According to r²SCAN, a Zn atom (bonded to 5 O; 3.60 Å from the defect) at an O vacancy holding two H (charge 0; as two H on metals; the missing O was bonded to 1 In, 1 Ga and 2 Zn; nearest metals Ga at 1.8 Å, Zn at 1.8 Å, Zn at 2.5 Å, In at 2.9 Å and Zn at 3.5 Å) in amorphous 1:3:6 indium-gallium-zinc oxide (remark: such values missed their lab check; a learned potential made the glass; includes a lasting rearrangement of the glass) has a ⁶⁷Zn NQCC (C_Q) of 5.4 MHz and a ηQ of 0.66.
At the a mean-field microkinetic model on rev-vdW-DF2 (worse than guessing on published processes) level, thermal-mode ALD Ru on Ru(0001) (precursor: RuF₅, co-reactant: H₂) (doses: 10 Pa for 2 s then 100 Pa for 10 s, with 5 s purges) (remark: this model missed its lab check; no growth of Ru; that may be false, as this functional puts deposition too far uphill; a gap in growth may be false, as a full layer can jam in the model) shows a net Ru gain per ALD cycle at a substrate temperature of 300 °C of 0.020 atoms/nm².
At the LAK with a full core hole on r2SCAN geometries level, an O atom (neighbours Ga at 1.86 Å (which has 4 O), In at 2.09 Å (5 O), In at 2.14 Å (6 O)) in amorphous InGaZnO₄ (non-defective cell, melt-quench realization 8, spectrum broadened by 1 eV, photon energies calibrated using the experimental ZnO peak) (remark: such values missed their lab check; a learned potential made the glass) shows an O K-edge absorption threshold (taken at a cross-section of 0.25 Mb) of 531.56 eV, an O K-edge XAS centroid (528–548 eV) of 538.59 eV, an E_peak (O K-edge XAS, peak 1 of 4) of 533.2 eV, an energy position of oxygen K-edge XANES peak 2 of 4 of 538.0 eV, an O K-edge XAS peak energy E_peak (3rd of 4) of 541.0 eV and a photon energy of the 4th of 4 absorption maxima at the oxygen K edge of 545.9 eV.
According to B3LYP-D4/C-PCM, the first transition state in the aqueous cleavage of the Si-N bond of Si(OH)3-N(SiH3)2 (a cluster model of silicon nitride) by water (3 further explicit waters, in pure water, associative path; at this point: Si-O forms and 2 H transfers) has a Si-N bond distance (bond to the leaving group) of 1.766 Å, an imaginary frequency (absolute value) of 639 cm⁻¹, an incipient Si–O bond length of 1.820 Å and a bond angle between the attacking and departing groups of 91 °.
According to r²SCAN, a (110)-oriented ClNa surface in Fm3̄m (relaxed 1×1 slab, Na–Cl-terminated on both sides, thickness 15.8 Å, interlayer spacing 1.98 Å at the cleavage plane) (remark: may be a surface state) has an ionization energy from the highest occupied level of 6.52 eV.
According to DD-PBE0, nitrogen incorporated in place of oxygen in an amorphous oxide of In, Ga and Zn in the atomic ratio 3:2:1 (nearest neighbors of the original O atom: Ga (1.87 Å), Zn (2.04 Å), Zn (2.09 Å), In (2.10 Å)) (remark: a learned potential made the glass; not checked against measurements, and a related check on crystals missed; one site in one model; includes a lasting rearrangement of the glass) has a (+1/−1) defect level below the bottom of the conduction band of 1.49 eV and a (+1/−1) defect level above the top of the valence band of 1.90 eV.
At the LDA level, rhombohedrally stacked 3L-GaSe in the AbbA BccB CaaC configuration (site order: bottom to top, uppercase = anion) (remark: not checked against measurements) shows a ΔV (electrostatic potential averaged over atomic sites, layer 2 − layer 1, counted from the bottom) of -22.0 mV and a ΔV (electrostatic potential averaged over atomic sites, layer 3 − layer 2, counted from the bottom) of -40.4 mV.
At the RPBE//rev-vdW-DF2 level, *CH₃N(CH₂)CH₃ → *CH₃N(CH₂)CH₂ + *H over Mo(110) (remark: not checked against measurements) shows a reaction energy with each species adsorbed separately of -0.33 eV.
At the B3LYP-D4/C-PCM level, aqueous SiH2(OH)-BH3⁻ (before any attack on the bond shown by the dash) (remark: continuum solvation is poor at so high a charge) shows a Si-B bond distance (bond to the leaving group) of 1.992 Å.
According to scalar-relativistic LDA, the Hf–Hf pair (neutral atoms, isolated) (ΔE = E_pair − ΣE_atom, lowest electronic state identified) (remark: not checked against measurements; lacks spin-orbit coupling, which matters here) has a two-body interaction energy at 1.1 Å separation of 150.9 eV, a two-body interaction energy at 1.2 Å separation of 92.25 eV, a two-body interaction energy at 1.3 Å separation of 56.80 eV, a two-body interaction energy at 1.4 Å separation of 34.02 eV, a two-body interaction energy at 1.5 Å separation of 19.53 eV and a two-body interaction energy at 1.6 Å separation of 10.46 eV.
At the PBE0-D3(BJ)/SMD//B3LYP-D4 with no outer waters and a literature proton hydration energy level, the dissociation step [Cr(OH)(H₂O)₄]⁺ = [Cr(OH)₂(H₂O)₃] + H⁺ (aqueous) (remark: the same calculation in ωB97M-V/SMD missed its lab check; the method's mean absolute error on like measurements is 4.1 log units) shows a −log Ka at 25 °C of 12.3.
At the r2SCAN+rVV10 level, undoped tetragonal Hf₀.₂₅Zr₀.₇₅O₂ (P42/nmc) with charge-uncompensated vacancies on 6.25% of O sites (fully relaxed Zr₂₄Hf₈O₆₀ supercell, one special quasi-random structure) shows a cell volume normalised by the number of cation sites of 33.15 Å3.
At the DD-r2SCAN level, a N atom occupying an O lattice site in monoclinic Ga₂O₃ (on O bonded to 3 Ga at 1.87 Å on average, magnetization 1 μB per cell at charge +2 and 0 μB per cell at charge +1, not the lowest-energy form at charge +2) shows a (+2/+1) defect level above the top of the valence band of 0.71 eV and a (+2/+1) defect level below the bottom of the conduction band of 4.83 eV.
According to HSE06 on r2SCAN geometries, an O atom (bonded to 1 In and 2 Ga; 3.08 Å from the defect) at interstitial H (charge +1; as a hydroxyl; nearest metals Ga at 2.4 Å, Zn at 2.8 Å, In at 2.8 Å, In at 3.4 Å and In at 3.5 Å) in amorphous In-Ga-Zn oxide (In:Ga:Zn = 2:3:1) (remark: such values missed their lab check; a learned potential made the glass) has a C_Q(¹⁷O) of 5.03 MHz.
At the CCSD(T)//ωB97X-D3(BJ) level, the EI fragmentation HC₃N + e⁻ → [CN]⁺ + C₂H + 2e⁻ (gas phase) (parent molecule: cyanoacetylene) shows a 0 K thermochemical limit for the reaction of 20.48 eV.
According to r2SCAN+rVV10, the reaction N-H* + AlMe2(OiPr) → N-AlMe(OiPr)* + CH4 (first ligand exchange) on (101) surface of α-cristobalite SiO₂ with a surface NH₂ density of 4.9 nm⁻² (surface cell area 1.63 nm²) (remark: the surface is metastable, as it has a lower form) has a R(H-C) in the transition-state geometry, new bond of 1.52 Å, a R(Al-N) in the transition-state geometry, new bond of 1.95 Å, a d(N–H) at the TS (bond cleaved) of 1.22 Å, a d(Al–C) at the TS (bond cleaved) of 2.26 Å and a lower bound on the magnitude of the imaginary frequency at the transition state of 1097 cm⁻¹.
At the HSE06 + transition-state theory with a kT/h prefactor level, an N dangling bond (backed by three Ga) near the interface of SiO₂ on the polar faces of GaN (1.0 Å into the GaN from interface 2, the N face, (000-1), of GaN against SiO2, total charge 0, reaction: N• + H2 → N-H + H) (remark: one path at one site in one model; the products have a lower arrangement; not checked against measurements) shows a log10(k_reverse [s⁻¹]) at 125 °C, incl. ZPE of 0.6 and a log10(k_reverse [s⁻¹]) at 400 °C, incl. ZPE of 5.9.
According to harmonic transition-state theory on RPBE//rev-vdW-DF2, the reaction CHCHCHCHCH* → CHCHCH* + C2H2* on Al/Rh-terminated RhAl(110) has a log10(kf/s⁻¹) at 200 °C of 4.0, a log10(kf/s⁻¹) at 300 °C of 5.7, a log10(kf/s⁻¹) at 400 °C of 6.9 and a log₁₀(k_−1/s⁻¹), reverse step, per site with θ = 1 for each reacting adsorbate, T = 300 °C of 4.5.
At the r2SCAN with HSE06 band edges level, In on Ca's site in CaF2 in Fm-3m (remark: this method missed its lab check on levels) shows a ZPL energy for hole capture by the -1 charge state of 6.02 eV, a lattice relaxation energy for hole capture by the -1 charge state of 1.94 eV, an avg. phonon energy (h⁺ capture at q = -1) of 40 meV, a HR factor S, lower limit (h⁺ capture, charge state -1) of 48.7, a crossing-point barrier for nonradiative multiphonon hole capture by the center in charge state -1 of 2.13 eV and an emission FWHM at 300 K for hole capture in charge state -1 of 0.82 eV.
According to r2SCAN ΔSCF on r2SCAN+rVV10 geometries, a Si atom (bonded to 2 Cl, and to O of the surface) of intact adsorbed SiCl2 on hydroxylated (0001) surface of α-Al₂O₃ with a bridging OH density of 15.3 nm⁻² (surface concentration Γ = 0.73 nm⁻²) (remark: not checked against measurements) has a Si 2p3/2 core-level shift with respect to Si bound to 2 Cl atoms in gaseous SiCl₂ of -3.37 eV, a Si 2p3/2 BE shift, initial-state part (reference: Si bonded to 2 Cl in gas-phase SiCl₂) of -2.00 eV and an electronic relaxation part of the silicon 2p3/2 XPS shift, referenced to Si attached to 2 Cl in SiCl₂ vapour of -1.37 eV.
At the r²SCAN level, a-In-Ga-Zn-O (In:Ga:Zn = 3:1:1) containing an H_i defect (site average, EF at the conduction-band edge, referenced to ½H₂) (remark: a learned potential made the glass; not checked against measurements; some of its traps are shallow in r2SCAN, and may ionise in a larger cell) shows a formation energy of the defect in the -1 charge state of 1.08 eV.
According to r2SCAN+rVV10, hexagonal YAlO₃ with 4H stacking (fully optimized at 0 GPa, P31c space group) (remark: not checked against measurements; the 4H hexagonal cell's phonons weren't tested) has a ⟨Y–X⟩ bond length of 2.303 Å, an Y-site ECoN of 5.9, a ⟨Al–X⟩ bond length of 1.897 Å and an Al-site ECoN of 5.9.
According to ωB97M-V//ωB97X-D3(BJ), the gas-phase dissociation TiCp(OMe)2⁺ → TiCp(OMe) + OCH3⁺ (rearranged) (remark: not checked against measurements) has a ΔE_diss(0 K) of 4.99 eV.
At the DD-r2SCAN level, a substitutional Se dopant in diamond (C) (energetically preferred configuration in each charge state) shows a (+1/0) defect level above the top of the valence band of 4.10 eV, a pressure derivative of the (+1/0) level position above the valence-band maximum of 6 meV/GPa and a d[EC − ε(+1/0)]/dP of 0 meV/GPa.
At the r2SCAN on HSE06 geometries level, a Ge atom occupying a Hf lattice site in HfO₄Zr in Pc (polar orthorhombic phase, Hf and Zr in alternate (001) planes, charge +1, spin 1/2, about C1 symmetry, nucleus: Hf with 7 O at 2.09 to 2.25 Å, 3.7 Å from the atom with the most spin) shows a local spin population from Voronoi analysis of -0.003 electrons.
According to r²SCAN, a Zr interstitial in baddeleyite (O₂Zr) (charge +4, atom: Zr with 7 O at 2.08 to 2.22 Å, 3.3 Å from the defect) has a ground-state Bader charge of Zr of 2.67 e and a Bader charge difference Δq of Zr (defective minus pristine crystal) of 0.01 e.
According to r²SCAN, monoclinic β-Ga₂O₃ (C2/m) with 2.5% of the Ga atoms replaced by Ti (9.5×10²⁰ cm⁻³) (uncharged dopants in a regular array, each next to 6 oxygen atoms, r2SCAN lattice as before doping, SOC ignored) (remark: not checked against measurements; dopant states pin the Fermi level, so the carrier count is an estimate) has a magnetic moment per dopant atom of 0.93 Bohr magnetons, a magnetic moment of the titanium atom of 0.81 Bohr magnetons and a magnetic moment on the neighbours of Ti of -0.03 Bohr magnetons.
At the PBEsol on r2SCAN+rVV10 geometries level, an unsupported (1̄11) nanosheet comprising 6 cationic layers of m-ZrO₂ (P21/c) (adsorbate-free, 2 Gd substituted for Zr and 1 O removed per 44 Å² cell, Gd at surface cation sites) (remark: the same calculation in r2SCAN+rVV10 missed its lab check) shows a segregation energy E_seg relative to the centre of the film (negative if favourable) of -0.992 eV per Gd.
According to HSE06 ΔSCF on r2SCAN+rVV10 geometries, a C atom (in C7H10Ru; bonded to H, 2 C and Ru; one of 4 alike) of the adsorbed product of the step Si-H* + Ru(EtCp)(dmpd) → Si-Ru(EtCp)* + Hdmpd (dmpd = 2,4-dimethylpentadienyl) on H-terminated Si(100)-(2×1) (one H per dimer atom) (surface concentration Γ = 0.85 nm⁻²) (remark: its lab check passed, but had no case like this; the product may have lower forms) has a BE(C 1s) relative to E_vac of the surface prior to adsorption (single-line experimental calibration) of 289.83 eV.
According to r2SCAN+rVV10, one H2O molecule in porous OSG (SiCOH) network of composition Si₂₇C₁₈O₄₅H₅₄ with three Si atoms for every two methyl groups (at the bottleneck in one periodic cell, closest contact 2.32 Å between H of the gas and H of the glass, opening centred 2.4 Å from the nearest atom of the undisturbed structure) (remark: the glass is a bond-switching model; one of the path's saddles is unconfirmed, so the barrier may be too low; a lower path may be missing) has a hop length of 1.3 Å, a largest net host-atom displacement for the hop across the barrier of 0.4 Å, a hopping barrier for that one jump from its shallower minimum, using coarser settings of 0.01 eV and an energy barrier for that single jump from its lower-energy side at coarser settings of 0.05 eV.
According to r2SCAN+rVV10, Li single atom on defective free-standing 1H-MoTe₂ monolayer with one missing Mo atom (relaxed adsorption geometry) (remark: this method missed its lab check) has an out-of-plane distance from the centre plane of the sheet of 3.34 Å.
According to optB88-vdW//PBE0-D3(BJ), the gas-phase reaction Al(iPr-amd)Cl2 → Al(CH3)Cl2 + CH3CH(CH3)NC(CH3)NCHCH3 (iPr-amd: N,N'-diisopropylacetamidinate) (remark: not checked against measurements) has a ΔH_298K of reaction of 270.5 kJ/mol.